DFT results

Crystal & Space group & System & Method & Remark & Result \\
\hline
polar orthorhombic (Pca21) ZrO₂ with Sn on 6.25% of the cation sites & - & (001) film at -2% biaxial strain, one quasi-random Zr30Sn2O64 cell & r2SCAN+rVV10 & not checked against measurements & calculated E_g (counting any defect levels) 4.30 eV \\
reaction in water in which H₂O₂, acting with HF, oxidizes the Si–Ge bond of SiH(GeH₃)₂-GeH₃ (a molecular model of SiGe) & - & 3 further explicit waters, etchant at 1 mol/L, its parts already together, multistep oxidation & ωB97M-V/SMD//B3LYP-D4 & this method missed its lab check & electronic energy of the reactant complex relative to the isolated reactants -25.0 kJ/mol; electronic energy ΔE of transition state 1 (2 hydrogen transfers and Si–O bond formation) referenced to the free reactants 79.7 kJ/mol; electronic energy of the intermediate adduct with respect to the isolated reactants 79.4 kJ/mol; electronic energy of the second transition state relative to the separated reactants (Ge-O forms, Si-Ge breaks, O-O breaks and 2 H transfers) 87.9 kJ/mol; electronic energy ΔE of the product complex referenced to the free reactants -449.0 kJ/mol \\
an As vacancy near the interface of Al2O3 on cation-terminated In0.5Ga0.5As(001) & - & 2.0 Å into the In0.5Ga0.5As from interface 1, the upper cation-terminated (001) face of In0.5Ga0.5As against Al2O3, at a site bonded to 2 Ga + 2 In & HSE & one site in one model; includes a wider rearrangement of the stack; not converged with the cell's size; this method missed its lab check & effective correlation energy U for defect charge q = -2 -0.67 eV \\
SiHCl₃* scission to SiCl₃* + H* over Ni-terminated δ-phase Ni₂Si (100) (lattice axes b < a < c) carrying 2.9 preadsorbed PF₃ per nm² & - & 1.05 nm² cell & RPBE//rev-vdW-DF2 & the layer rearranges into a higher form than its reference, and a lower one may exist & reverse barrier referenced to the products adsorbed separately 0.35 eV; apparent activation barrier, referenced to the gas-phase reactant 0.21 eV; change in transition-state energy from the clean surface, with both energies relative to the gas 0.77 eV \\
NH₂/NH-terminated a-Si₃N₄ (4.3 NH₂ nm⁻², 4.3 NH nm⁻²) & - & etch step (*N)2(*NH)SiF + HF(g) → (*N)(*NH)SiF2 + *NH (HF breaking the Si-N back bond (to *N)), at the Si that starts bonded to F at 1.61, N at 1.70, N at 1.78 and N at 1.82 Å, whose 1.78 Å bond breaks, 1.16 nm² cell & transition-state theory on rev-vdW-DF2//r2SCAN+rVV10 & r2SCAN+rVV10 missed its lab check on barriers; a higher saddle may lie on the way; its edge-sharing tetrahedra may be unusually reactive; one patch of a glass that a learned potential made; one site of one small amorphous model; the surface is metastable, as it has a lower form & common logarithm of the rate in s⁻¹ per empty site for crossing the barrier from the gas at 1 Torr and 250 °C -4.4; common logarithm of the rate in s⁻¹ per empty site for crossing the barrier from the gas at 1 Torr and 600 °C -1.8 \\
Si₂H₆ on Ir(111) with 1.9 hfac nm⁻² preadsorbed & - & 1.61 nm² cell, hfac: hexafluoroacetylacetonate & rev-vdW-DF2 & an adsorbed state may be short-lived; only a state on top of the layer, and a chemisorbed one may have been missed; it may split as it lands & d_max(Si-H) within the adsorbate 1.50 Å; d(Si–Si) in the adsorbate 2.35 Å \\
HfSiO4 & I41/amd & Cd on Si's site & HSE & the host's gap may be too narrow & ε(2-/4-) − E_v 6.61 eV; E_c − ε(2-/4-) 0.63 eV \\
the gas-phase protolysis HfCl3F + HCl → HfCl4 + HF & - & - & transition-state theory with Eckart tunneling on r2SCAN-D4//ωB97X-D3(BJ) & the same calculation in ωB97M-V missed its lab check on rates & log10 rate constant (cm3 molecule-1 s-1, 100 °C, high-P limit) -15.3; log10 rate constant (cm3 molecule-1 s-1, 200 °C, high-P limit) -14.8; log10 rate constant (cm3 molecule-1 s-1, 300 °C, high-P limit) -14.5; log10 rate constant (cm3 molecule-1 s-1, 400 °C, high-P limit) -14.3 \\
B–O bond cleavage in B(OH)₂-OSi(OH)₃ (a borosilicate glass cluster model) by HF in aqueous solution & - & 1 further explicit water, etchant at 1 mol/L, associative path & PBE0-D3(BJ)/SMD//B3LYP-D4 & this method missed its lab check & ΔG(separated reactants → reactant complex) at 25 °C 13.7 kJ/mol; ΔG_TS1 referenced to the separate reactants (B–F bond making and H transfer, T = 25 °C) 54.6 kJ/mol; free-energy difference at 25 °C (first intermediate, an adduct, minus separated reactants) 54.1 kJ/mol; TS2 free energy referenced to the free reactants (H-transfer step, T = 25 °C) 68.9 kJ/mol; Gibbs free energy of the second intermediate (adduct) relative to the separated reactants at 25 °C 16.5 kJ/mol; G_rel of the 3rd TS (2 H transfers, T = 25 °C, separated reactants as reference) 51.6 kJ/mol \\
a-In–Ga–Zn–O with cation ratio In:Ga:Zn = 3:1:1 & - & In atom (bonded to 5 O at 2.10 to 2.26 Å), defect-free, quenched sample 8 & r2SCAN with semicore states & such values missed their lab check, which had only other elements; a learned potential made the glass & ¹¹⁵In quadrupole coupling C_Q (eQV_zz/h) -188 MHz \\
Si₂H₆* → SiH₃SiH₂* + H* step on Si-terminated NiSi₂(111) at a PF₃ precoverage of 1.7 nm⁻² & - & 1.15 nm² cell & RPBE//rev-vdW-DF2 & not checked against measurements; an adsorbed state may be short-lived & reaction energy for separately adsorbed reactants and products -0.78 eV \\
HCOOH* → CHOH* + O* on Ru(0001) at an hfac precoverage of 1.3 nm⁻² & - & 1.59 nm² cell, hfac: hexafluoroacetylacetonate & optB88-vdW//rev-vdW-DF2 & the same calculation in rev-vdW-DF2 missed its lab check on clean surfaces' barriers; the clean surface's cell may differ in width & change in transition-state energy from the clean surface, with both energies relative to the gas -0.03 eV \\